{"compound": "the transition state of the gas-phase protolysis Pt(NH2)3F3 + NH3 → Pt(NH2)4F2 + HF", "system": "singlet path", "method": "ωB97X-D3(BJ)", "r(Pt–F) for the bond being broken [angstrom]": 2.39, "MBO(Pt–F) for the breaking bond": 0.32, "r(H–N) for the bond being broken [angstrom]": 1.06, "MBO(H–N) for the breaking bond": 0.83, "d(Pt–N) of the forming bond [angstrom]": 2.04, "BO_Mayer(Pt–N) of the forming bond": 0.73}
{"compound": "intermediate along the protonolysis pathway PtF6(g) + CH3CH2OH(g) → Pt(CH3CH2O)F5(g) + HF(g)", "system": "triplet, whose only reacting bonds are the old Pt-F and the new H-F", "method": "ωB97X-D3(BJ)", "length of the Pt–F bond that is cleaved in the reaction [angstrom]": 2.14, "platinum-fluorine bond order from Mayer analysis for the bond that the reaction breaks": 0.32, "length of the H–O bond that is cleaved in the reaction [angstrom]": 3.58, "hydrogen-oxygen bond order from Mayer analysis for the bond that the reaction breaks": 0.00, "Pt–O distance (bond formed in the reaction) [angstrom]": 3.53, "bond order (Mayer) of the Pt–O bond formed on going from reactants to products": 0.03}
{"compound": "the product complex of the gas-phase ligand exchange PtF6 + SiH2Cl2 → PtClF5 + SiH2ClF", "system": "triplet", "method": "ωB97X-D3(BJ)", "length of the Pt–F bond that is cleaved in the reaction [angstrom]": 3.67, "platinum-fluorine bond order from Mayer analysis for the bond that the reaction breaks": 0.00, "length of the Si–Cl bond that is cleaved in the reaction [angstrom]": 2.26, "silicon-chlorine bond order from Mayer analysis for the bond that the reaction breaks": 0.74, "Pt–Cl distance (bond formed in the reaction) [angstrom]": 2.32, "bond order (Mayer) of the Pt–Cl bond formed on going from reactants to products": 0.60}